Simulation summary

Pd4NiAu in P4/mmm, tetragonal / EAM (force field) (remark: without LO-TO splitting) / top zone-centre optical mode: 233 cm^-1
Hf2WIn in P4/mmm, tetragonal / AM05 / formation energy from the elements: -0.14 eV per atom